Simulation summary

α-quartz silica, hafnium at the silicon position neighboring germanium at the silicon position (Hf_{Si}–Ge_{Si}), charge -1, spin 1/2, about C1 symmetry, nucleus: O with 1 Si at 1.61 Å, 1 Ge at 1.96 Å and 1 Hf at 2.55 Å, 1.96 Å from the atom with the most spin / HSE (remark: a lower, rearranged state exists) / net p-electron spin within the atom's projector augmented-wave sphere: 0.117 electrons
manganese on Si sites in the tetragonal MoSi2(110) / Ti-terminated TiN(111) coincidence interface, one impurity atom per 0.71 nm², near-coincidence match of 4:9 surface cells, in-plane rotation 0.1°, misfit accommodated by straining TiN 0.9% and 0.6% / r²SCAN (remark: not checked against measurements; an idealized interface, with no sites tried inside the TiN; the conductor would break within itself first) / free-surface segregation energy (substitutional, bulk MoSi2 reference, solute on the MoSi2 fracture face, negative = binding): -1.42 eV
alpha-beryllium oxide, V_{O}-mediated N_{O} diffusion, path: the lowest for long-range travel within one plane, charge -1 / GGA-PBEsol (remark: not checked against measurements) / diffusion energy barrier: 4.74 eV
product complex (PC) for MoHCl3 + H2 → MoH2Cl2 + HCl (protolysis, gas phase), on the triplet surface / ωB97X-D3(BJ) / distance between the Mo and Cl atoms whose bond is broken in the reaction: 2.66 Å / Mo-Cl MBO (bond broken on reaction): 0.35 / scissile H–H bond distance: 3.46 Å / Mayer bond order of the hydrogen–hydrogen bond that breaks during the reaction: 0.00 / Mo–H separation for the bond created by the reaction: 1.67 Å / Mayer bond order for the molybdenum–hydrogen bond established in the course of the reaction: 0.98
COOH on CH2CHCH2-precovered Rh(211) (2.8 CH2CHCH2/nm²), slab cell with a surface area of 1.07 nm² / rev-vdW-DF2 / net atoms-in-molecules (AIM) charge of the adsorbate: -0.33 e / Δφ on adsorption: 0.19 eV / top harmonic vibrational frequency of the adsorbed species: 3449 cm^-1
InGaZnO4 (space group P2/m), Ga on Zn's site next to Zn on Ga's site, with its cations ordered, net spin 1 μB at charge +1 and 0 μB at charge 0, in a metastable form at charge +1 / HISS (remark: such barriers missed their lab check, and real ones can be far lower) / electron capture barrier E_b (classical, CCD, initial charge state q = +1): 0.72 eV
wurtzite aluminum nitride (space group #186), missing nitrogen atom neighboring lithium at the aluminum position (V_{N}–Li_{Al}), charge -2, spin 1/2, about Cs symmetry, nucleus: Al with 4 N at 1.86 to 1.91 Å, 5.86 Å from the atom with the most spin, mean of 2 alike / DD-PBE0 on HSE06 geometries / aluminum-27 nuclear quadrupole coupling eQV_zz/h: -3.36 MHz / N↑ − N↓ in the atom's Voronoi cell: 0.009 electrons
interfacial N dangling bond backed by two Si and one Ga, with H added, in Si3N4 on the polar faces of GaN, 1.1 Å from the Ga-face GaN (0001) interface (interface 1) into the amorphous Si3N4 / HISS (remark: one site in one model; shallow levels aren't counted; a lower structure may be missing; a form with H as a separate proton is probably lower) / stable charge state q for E_F anywhere in the GaN band gap: 0.00 e
amorphous phase of In-Ga-Zn-O with 2:1:3 cation stoichiometry, H atom (of a hydroxyl; nearest O at 0.985 and 2.54 Å; its O has Zn at 2.06 Å (which has 4 O), In at 2.17 Å (5 O), In at 2.50 Å (6 O); H at 1.62 Å) at two interstitial H from a split H2 (charge 0; as one H on metal and a hydroxyl; the metals nearest to either H are Zn at 1.7 Å, Zn at 1.8 Å, Zn at 2.2 Å, In at 2.6 Å and In at 2.8 Å) / r²SCAN (remark: such values missed their lab check, which had only other elements; a learned potential made the glass) / ²H quadrupole coupling constant C_Q: 0.241 MHz / η (EFG): 0.07
slab model of the tetragonal ZrO2 (001) surface (P42/nmc, free-standing, 6 cation layers), orientation given for a 3.6 × 3.6 × 5.2 Å bulk cell, each surface carrying 4 adsorbed H2O per 26 Å² / HSE06 on r2SCAN+rVV10 geometries (remark: not checked against measurements; the bare film is only metastable; it may have no barrier to the lower form; some molecules are loosely bound and turn easily; sensitive to the arrangement of H; only metastable) / ionization potential change ΔI compared with the bare slab (bulk valence band top to vacuum level, both faces averaged): -0.60 eV
adsorbate-free GaSb(110), recoil ejection of Ga from the surface, Ga sitting 0.77 Å below the top atom, 3-fold coordinated to substrate Sb, one run after a 5.505 eV kick straight out along the normal, lateral cell area 1.58 nm², 0 K / r2SCAN molecular dynamics / atomic-sphere magnetic moment of the Ga at t = 14.65 fs: 0.00 μB / atomic-sphere magnetic moment of the Ga at t = 27.32 fs: 0.00 μB / atomic-sphere magnetic moment of the Ga at t = 44.29 fs: 0.15 μB / atomic-sphere magnetic moment of the Ga at t = 62.57 fs: 0.00 μB / atomic-sphere magnetic moment of the Ga at t = 78.45 fs: 0.00 μB / atomic-sphere magnetic moment of the Ga at t = 98.88 fs: 0.00 μB
hexagonal lanthanum oxide (space group #164), silicon at the lanthanum position neighboring silicon at the lanthanum position (Si_{La}–Si_{La}), charge 0, C1 but nearly Cs symmetry, local vibrational mode: the 2nd highest of 6, mainly a stretch of O-Si / r²SCAN (remark: its lab check passed, but had no case like this) / Δω_harm (²⁸Si → ³⁰Si, both defect Si atoms): -6.9 cm^-1 / harmonic isotopic shift on replacing ¹⁶O with ¹⁸O at a site 1.65 Å from the defect's Si: -27.1 cm^-1